First-principles data

We ran DFT (r2SCAN) on the (211) face of tetragonal V3B2 (vanadium boride) in P4/mbm, no. 127 and found that its specific surface energy is 3.7 J m-2. When monoclinic BaAl4O7 (barium aluminum oxide) in C2/c, no. 15 is calculated with DFT (r2SCAN), the volume is 14 Å3/atom. We ran r2SCAN+rVV10 on rhombohedral InSbTe3 in R3m, no. 160 and found that its bulk elastic modulus is 31 GPa. We ran G₀W₀@PBEsol on Pt3Au2 in R-3m (start: PBEsol) and found that its G0W0/PBEsol hot-electron lifetime at 2 eV is 7.1 fs, its electron λ_inel (2 eV, G₀W₀ on PBEsol) is 8.8 nm, its τ_h at 2 eV (G₀W₀, PBEsol starting point) is 2.7 fs, its hole IMFP at 2 eV from PBEsol-based G0W0 is 1.0 nm and its electron λ_inel (5 eV, G₀W₀ on PBEsol) is 2.6 nm. We ran hybrid DFT (HSE06) on trigonal SrCd2P2 (strontium cadmium phosphide) in P-3m1, no. 164 and found that its net magnetic moment μ is 0.0 Bohr magnetons per atom. When orthorhombic SrZnF4 (strontium zinc fluoride) in Cmc21, no. 36 is calculated with r2SCAN+rVV10, the net magnetic moment μ is 0.0 Bohr magnetons per atom. We ran r2SCAN+rVV10 on orthorhombic CdGeIn2N4 in Pmn21, no. 31 and found that its net magnetic moment μ is 0.0 Bohr magnetons per atom. We ran r2SCAN+U, with independent particles on rhombohedral NaZn3V4O12 (sodium zinc vanadium oxide) in R-3, no. 148 (gap: own, wavelength: 365, period: 100, width: 30, height: 150) and found that its refractive index n of the film at 365 nm is 2.64 and its k_film(365 nm) is 1.54. We ran DFT (r2SCAN) on orthorhombic InNb2S4 (indium niobium sulfide) in Imm2, no. 44 and found that its net magnetic moment μ is 0.0 Bohr magnetons per atom. We ran DFT (r2SCAN) on tetragonal La2Mn2O3Se2 in I4/mmm, no. 139 and found that its formation energy per atom is -2.5 eV/atom. We ran r2SCAN+rVV10 on rhombohedral SrBi2Te4 (strontium bismuth telluride) in R-3m, no. 166 (remark: without LO-TO splitting) and found that its highest phonon wavenumber at q = 0 (without LO–TO splitting) is 149 1/cm. We ran Boltzmann equation in the hybrid HSE06 on orthorhombic CsCuHfSe3 (cesium copper hafnium selenide) in Cmcm, no. 63 and found that its off-diagonal share of the phonon thermal conductivity at room temperature calculated with HSE06 is 10.55 %, its ratio of κ_L along the most conductive direction to that along the least conductive at room temperature (Boltzmann transport, HSE06) is 4.66, its lattice thermal conductivity along the least conductive direction at room temperature (BTE, HSE06) is 0.44 W/mK, its mode-averaged phonon linewidth normalized by frequency at room temperature with the HSE06 hybrid functional is 3.9 % and its average κ_L at room temperature (HSE06, BTE) is 1.37 W/mK.